| crystal | symmetry | case | functional | V_avg (vs. Na, lower cutoff 1.5 V) [V] | gravimetric Na capacity (1.5 V lower cut-off) [mAh/g] | volume change on Na uptake down to 1.5 V [%] |
|---|---|---|---|---|---|---|
| Sn2(PO4)Cl | P21 | metal: Na, role: cathode | r2SCAN+rVV10 | 2.10 | 291 | 46 |